Task: estimate the r2SCAN result for the (11-20) surface of Co2AgAl (P-6m2) (6.7 Å film).
Answer: avg. NN distance rNN 2.454 angstrom, slab thickness between the outermost nuclei 5.744 angstrom and minimum interatomic distance 2.318 angstrom

Task: estimate the HSE06+D3 result for a nanosheet of AsSe₂ (C2/m, #12) (2L).
Answer: avg. NN distance rNN 2.358 angstrom, thickness between the outermost atoms 8.431 angstrom and average spacing between neighboring layers 5.408 angstrom

Q: What does r2SCAN give for the Ba₃As(112̄0) surface (R3̄m, #166) (9.2 Å thick film)?
A: The avg. NN distance rNN is 3.433 angstrom, the slab thickness between the outermost nuclei is 6.903 angstrom and the minimum interatomic distance is 3.060 angstrom.

Task: estimate the r2SCAN result for the Cu₃Sn(1 1 1) surface (Pm3̄m, #221) (11.0 Å thick film).
Answer: avg. NN distance rNN 2.612 angstrom, slab thickness between the outermost nuclei 9.341 angstrom and minimum interatomic distance 2.534 angstrom

Q: What does HSE06+D3 give for a nanosheet of silicon monotelluride (C2, #5) (number of layers: 1)?
A: The avg. NN distance rNN is 2.450 angstrom, the thickness between the outermost atoms is 3.946 angstrom, the cell length a is 4.083 angstrom and the unit cell dimension b is 8.651 angstrom.

Task: estimate the HSE06 result for the Ga₂Al₃As₃Sb₂(1 0 0) surface (I4̄m2, #119) (4.2 Å thick film).
Answer: avg. NN distance rNN 2.463 angstrom, slab thickness between the outermost nuclei 3.718 angstrom and minimum interatomic distance 2.387 angstrom

Task: estimate the r2SCAN result for the CaRhP(0 0 1) surface (P2₁3, #198) (12.3 Å thick film).
Answer: avg. NN distance rNN 2.465 angstrom, slab thickness between the outermost nuclei 11.26 angstrom and minimum interatomic distance 2.196 angstrom

Task: estimate the r2SCAN result for the YNi₄P₂(0 0 1) surface (P4₂/mnm, #136) (3.6 Å thick film).
Answer: avg. NN distance rNN 2.242 angstrom, slab thickness between the outermost nuclei 1.997 angstrom and minimum interatomic distance 2.153 angstrom

Q: What does r2SCAN give for the PtAuSn₄(1 0 1) surface (P4/mmm, #123) (15.2 Å thick film)?
A: The avg. NN distance rNN is 2.802 angstrom, the slab thickness between the outermost nuclei is 13.51 angstrom and the minimum interatomic distance is 2.704 angstrom.

Task: estimate the r2SCAN result for the Ca₅Mg₄Y(1 0 1) surface (P4/mmm, #123) (7.6 Å thick film).
Answer: avg. NN distance rNN 3.440 angstrom, slab thickness between the outermost nuclei 7.534 angstrom and minimum interatomic distance 3.305 angstrom

Task: estimate the r2SCAN result for the V₂Sn(1 1 0) surface (I4/mmm, #139) (11.4 Å thick film).
Answer: avg. NN distance rNN 2.533 angstrom, slab thickness between the outermost nuclei 9.969 angstrom and minimum interatomic distance 2.372 angstrom

Task: estimate the HSE06 result for the Ga₄SiO₈(0 0 1) surface (C2/m, #12) (22.6 Å thick film).
Answer: avg. NN distance rNN 1.817 angstrom, slab thickness between the outermost nuclei 21.90 angstrom and minimum interatomic distance 1.717 angstrom

Task: estimate the PBEsol result for a thin (100)-oriented layer of V₅Mo₂ (~9 Å thick ({332} of the parent cubic lattice), outermost V replaced by Nb).
Answer: avg. NN distance rNN 2.535 angstrom, thickness between the outermost atoms 8.136 angstrom and distance from a substituent to the closest unsubstituted atom of the slab 2.542 angstrom

Task: estimate the r2SCAN result for the (110) surface of Sc3Pd2 (P4/mmm) (9.2 Å film).
Answer: avg. NN distance rNN 2.768 angstrom, slab thickness between the outermost nuclei 6.991 angstrom and minimum interatomic distance 2.674 angstrom

Task: estimate the PBEsol result for the CoPd₄Al₅(1 1 0) surface (P4/mmm, #123) (6.3 Å thick film).
Answer: avg. NN distance rNN 2.540 angstrom, slab thickness between the outermost nuclei 4.353 angstrom and minimum interatomic distance 2.362 angstrom

Q: What does HSE06 give for the InGa₃Al₂N₆(1 0 0) surface (C2, #5) (4.8 Å thick film)?
A: The avg. NN distance rNN is 1.848 angstrom, the slab thickness between the outermost nuclei is 3.462 angstrom and the minimum interatomic distance is 1.790 angstrom.

Q: What does HSE06 give for the Mg₂Pb₃S₃Se₂(112̄0) surface (R3m, #160) (8.1 Å thick film)?
A: The avg. NN distance rNN is 2.598 angstrom, the slab thickness between the outermost nuclei is 7.114 angstrom and the minimum interatomic distance is 2.441 angstrom.

Q: What does PBEsol give for a thin (001)-oriented layer of Au₃In (thickness of about 10 Å, with substitution of the outermost In by Al)?
A: The avg. NN distance rNN is 2.743 angstrom, the thickness between the outermost atoms is 7.998 angstrom and the distance from a substituent to the closest unsubstituted atom of the slab is 2.641 angstrom.

Task: estimate the HSE06+D3 result for a sheet of In2TeSe (P63mc) (1 layer).
Answer: avg. NN distance rNN 2.739 angstrom, thickness between the outermost atoms 5.405 angstrom and cell length a 4.173 angstrom

Q: What does PBEsol give for a thin (112̄0)-oriented layer of SrAu₂Ga₂Sn (thickness of about 9 Å, with substitution of the outermost Au by Cu)?
A: The avg. NN distance rNN is 2.651 angstrom, the thickness between the outermost atoms is 6.884 angstrom and the distance from a substituent to the closest unsubstituted atom of the slab is 2.412 angstrom.

Task: estimate the r2SCAN result for the Sc₅ZrRu₆(0 0 1) surface (Immm, #71) (13.5 Å thick film).
Answer: avg. NN distance rNN 2.727 angstrom, slab thickness between the outermost nuclei 11.30 angstrom and minimum interatomic distance 2.702 angstrom

Q: What does r2SCAN give for the CaSc₄Ni₅(1 1 0) surface (P4/mmm, #123) (4.5 Å thick film)?
A: The avg. NN distance rNN is 2.463 angstrom, the slab thickness between the outermost nuclei is 2.805 angstrom and the minimum interatomic distance is 2.346 angstrom.

Q: What does PBEsol give for the (100) surface of GdCr2Si2 (I4/mmm) (5.7 Å film) (remark: doubtful)?
A: The avg. NN distance rNN is 2.484 angstrom, the slab thickness between the outermost nuclei is 3.932 angstrom and the minimum interatomic distance is 2.320 angstrom.

Task: estimate the r2SCAN result for the TiRuSi(0 1 0) surface (Pnma, #62) (7.9 Å thick film).
Answer: avg. NN distance rNN 2.448 angstrom, slab thickness between the outermost nuclei 6.303 angstrom and minimum interatomic distance 2.363 angstrom